Simulation summary

When the reaction Ru(tmm)(CO)3 → Ru(tmm)(CO)2* + CO (Ru(tmm)(CO)3 = tricarbonyl(trimethylenemethane)ruthenium) at a full inhibitor layer of acetylacetone (enol) (bound by Hacac + OH* → C5H7O2* + H2O; 2.0 per nm²) on a-TiO2 with an OH site density of 4.1 sites/nm² (1.46 nm² supercell) is calculated with r2SCAN+rVV10 (remark: not checked against measurements; an unconfirmed saddle; one patch of a glass that a learned potential made), the ETS relative to the separated reactants is 1.28 eV, the surface reaction barrier starting from the adsorbed state is 2.12 eV and the change in transition-state energy on inhibition, inhibited minus uninhibited, most favourable site on each surface is 0.30 eV.

When the reaction WF6 → WF5* + F* at a full inhibitor layer of bis(dimethylamino)dimethylsilane (bound by SiMe2(NMe2)2 + H* → SiC4H12N* + C2H7N; 2.1 per nm²), less one molecule per cell, on a-SiO2 with an OH site density of 4.1 sites/nm² (1.45 nm² supercell) is calculated with optB88-vdW//r2SCAN+rVV10 (remark: not checked against measurements; one patch of a glass that a learned potential made; the reference layer relaxed to a lower form; the slab has a lower form), the ETS relative to the separated reactants is 1.23 eV, the surface reaction barrier starting from the adsorbed state is 1.81 eV and the change in transition-state energy on inhibition, inhibited minus uninhibited, most favourable site on each surface is 0.84 eV.

We ran r2SCAN+rVV10 on the reaction [C2H5O]* + Hf(OtBu)4 → OtBu* + [C2H5O]Hf(OtBu)3 (Hf(OtBu)4 = tetrakis(tert-butoxo)hafnium) at a full inhibitor layer of ethanol (bound by EtOH → C2H5O* + ½ H2; 5.7 per nm²) on clean Ru(0001) (1.57 nm² supercell) (remark: not checked against measurements; from a constrained structure, not a true saddle) and found that its ETS relative to the separated reactants is 3.11 eV and its surface reaction barrier starting from the adsorbed state is 3.98 eV.

When the reaction [S]* + Mo(NMe2)4 → NMe2* + [S]Mo(NMe2)3* (Mo(NMe2)4 = tetrakis(dimethylamido)molybdenum) at a full inhibitor layer of butanethiol (bound by BuSH → C4H9* + S* + ½ H2; 2.7 per nm²) on clean W(110) (1.48 nm² supercell) is calculated with rev-vdW-DF2//r2SCAN+rVV10 (remark: not checked against measurements; the top may be a constrained point on the way into the layer), the ETS relative to the separated reactants is 0.02 eV.

We ran r2SCAN on r2SCAN+rVV10 geometries on the reaction Si-H + HF → Si-F + H2 of one molecule with one Si-H bond in amorphous SiCN:H with a hydrogen content of 21 at.% (simulation cell Si46N32C26H28) (at one 1.49 Å bond picked as typical, with the attacked Si bonded to H at 1.49, N at 1.87, C at 1.88 and C at 1.98 Å, and the leaving H to 1 Si) (remark: barely checked against measurements; the glass is a bond-switching model; this glass's gap and easiest reactions may be those of defects; probably about 0.2 eV too low, to judge by coupled cluster on molecules) and found that its barrier height ΔE‡ relative to the infinitely separated molecule and glass is 1.23 eV and its energy barrier relative to the most stable pre-reaction complex at the bond is 1.59 eV.

When the reaction Mo(MeCp)(CO)2(NO) → Mo(MeCp)(CO)(NO)* + CO (Mo(MeCp)(CO)2(NO) = dicarbonyl(methylcyclopentadienyl)(nitrosyl)molybdenum) at a full inhibitor layer of (dimethylamino)trimethylsilane (bound by SiMe3(NMe2) + H* → SiC3H9* + C2H7N; 2.7 per nm²) on amorphous Al2O3 with 7.2 OH per nm² (1.11 nm² cell) is calculated with ωB97M-V//r2SCAN+rVV10 (remark: not checked against measurements; an unconfirmed saddle; one patch of a glass that a learned potential made; the slab has a lower form), the ETS relative to the separated reactants is 1.22 eV, the surface reaction barrier starting from the adsorbed state is 2.08 eV and the change in transition-state energy on inhibition, inhibited minus uninhibited, most favourable site on each surface is 1.41 eV.

We ran optB88-vdW//r2SCAN+rVV10 on the reaction HfCl4 → HfCl3* + Cl* at a full inhibitor layer of 3-hexyne (bound by hexyne → C6H9* + ½ H2; 2.8 per nm²), less one molecule per cell, on bare TiN(100) (1.78 nm² cell) (remark: not checked against measurements; its electronic state is in doubt) and found that its ETS relative to the separated reactants is -0.98 eV, its surface reaction barrier starting from the adsorbed state is 0.86 eV, its change in transition-state energy on inhibition, inhibited minus uninhibited, most favourable site on each surface is 0.86 eV and its reaction energy before product desorption, relative to the separated reactants is -1.00 eV.

When the reaction C11H19O2* + H2O → Hthd + OH* at a full inhibitor layer of 2,2,6,6-tetramethyl-3,5-heptanedione (enol) (bound by Hthd → C11H19O2* + ½ H2; 1.3 per nm²) on bare Cu(111) (1.48 nm² cell) is calculated with optB88-vdW//r2SCAN+rVV10 (remark: r2SCAN+rVV10 missed its lab check on layers' densities and losses), the ETS relative to the separated reactants is -0.38 eV, the reaction energy before product desorption, relative to the separated reactants is -0.41 eV, the reaction energy from the separated reactants to the separated products is 0.68 eV and the desorption energy E_des of the gas-phase product is 1.09 eV.

When the reaction O-H* + MoO2Cl2 → O-MoO2Cl* + HCl at a full inhibitor layer of (dimethylamino)trimethylsilane (bound by SiMe3(NMe2) + H* → SiC3H9* + C2H7N; 3.9 per nm²) on a-Ta2O5 with an OH site density of 4.7 sites/nm² (1.27 nm² supercell) is calculated with r2SCAN+rVV10 (remark: not checked against measurements; from a constrained structure, not a true saddle; one patch of a glass that a learned potential made; the constraint may raise the top; the slab has a lower form; the true top may be higher), the ETS relative to the separated reactants is 2.05 eV, the surface reaction barrier starting from the adsorbed state is 2.45 eV and the change in transition-state energy on inhibition, inhibited minus uninhibited, most favourable site on each surface is 3.30 eV.

We ran HSE06-D3(BJ)//r2SCAN+rVV10 on the reaction [C5HF6O2]* + HfCp(NMe2)3 → NMe2* + [C5HF6O2]Hf(C5H5)(NMe2)2 (HfCp(NMe2)3 = (cyclopentadienyl)tris(dimethylamido)hafnium) at a full inhibitor layer of hexafluoroacetylacetone (enol) (bound by Hhfac + NH2* → C5HO2F6* + NH3; 1.7 per nm²), less one molecule per cell, on amorphous Si3N4 with 4.3 NH2 and 4.3 NH per 100 Å² of surface (1.16 nm² supercell) (remark: not checked against measurements; a higher saddle may lie on the way; from a constrained structure, not a true saddle; its edge-sharing tetrahedra may be unusually reactive; one patch of a glass that a learned potential made; other bonds change too; the slab has a lower form) and found that its ETS relative to the separated reactants is 1.25 eV and its surface reaction barrier starting from the adsorbed state is 2.39 eV.

We ran ωB97M-V//r2SCAN+rVV10 on the reaction Ru(tmm)(CO)3 → Ru(tmm)(CO)2* + CO (Ru(tmm)(CO)3 = tricarbonyl(trimethylenemethane)ruthenium) at a full inhibitor layer of aniline (bound by aniline + OH* → C6H6N* + H2O; 2.3 per nm²) on hydroxylated monoclinic ZrO2(-111), with 4.5 bridging OH per nm² (1.33 nm² cell) (remark: not checked against measurements) and found that its ETS relative to the separated reactants is 1.27 eV, its surface reaction barrier starting from the adsorbed state is 2.20 eV, its change in transition-state energy on inhibition, inhibited minus uninhibited, most favourable site on each surface is 0.59 eV and its reaction energy before product desorption, relative to the separated reactants is 0.64 eV.

When the reaction MoO2(acac)2 → MoO(acac)2* + O* (MoO2(acac)2 = bis(acetylacetonato)dioxomolybdenum) at a full inhibitor layer of aniline (bound by aniline → C6H6N* + ½ H2; 2.6 per nm²) on bare Mo(110) (1.54 nm² cell) is calculated with rev-vdW-DF2//r2SCAN+rVV10 (remark: not checked against measurements; from a constrained structure, not a true saddle), the ETS relative to the separated reactants is 0.07 eV, the surface reaction barrier starting from the adsorbed state is 1.10 eV and the change in transition-state energy on inhibition, inhibited minus uninhibited, most favourable site on each surface is 5.77 eV.

We ran optB88-vdW//r2SCAN+rVV10 on the reaction [C2H5O]* + HfCp(NMe2)3 → NMe2* + [C2H5O]Hf(C5H5)(NMe2)2 (HfCp(NMe2)3 = (cyclopentadienyl)tris(dimethylamido)hafnium) at a full inhibitor layer of ethanol (bound by EtOH + OH* → C2H5O* + H2O; 5.9 per nm²) on a-HfO2 with an OH site density of 6.7 sites/nm² (1.19 nm² supercell) (remark: not checked against measurements; a higher saddle may lie on the way; from a constrained structure, not a true saddle; one patch of a glass that a learned potential made; the constraint may raise the top) and found that its ETS relative to the separated reactants is 2.17 eV and its surface reaction barrier starting from the adsorbed state is 3.23 eV.

We ran optB88-vdW//r2SCAN+rVV10 on the reaction [C4H9O3P]H* + MoCl5 → [C4H9O3P]MoCl4* + HCl at a full inhibitor layer of butylphosphonic acid (bound by BuPO3H2 → PC4H10O3* + H*; 3.8 per nm²) on bare TiSi2(001) in the C54 phase (1.57 nm² supercell) (remark: not checked against measurements; from a constrained structure, not a true saddle; the constraint may raise the top; the products lie above the transition state; the slab has a lower form) and found that its ETS relative to the separated reactants is -0.64 eV.

When the reaction B-C + H2 → B-H + H-C of one molecule with one B-C bond in amorphous SiBCN with 8% H (modelled as Si28B24N54C8H10) (at one 1.64 Å bond picked for a low transition state, with the attacked B bonded to 1 N and 2 C, and the leaving C to 2 B and 2 Si at angles of 91°, 117° and 121° to the bond) is calculated with r2SCAN+rVV10 (remark: barely checked against measurements; the glass is a bond-switching model; other bonds change too; this glass's gap and easiest reactions may be those of defects; probably about 0.2 eV too low, to judge by coupled cluster on molecules), the barrier height ΔE‡ relative to the infinitely separated molecule and glass is 0.60 eV and the energy barrier relative to the most stable pre-reaction complex at the bond is 0.76 eV.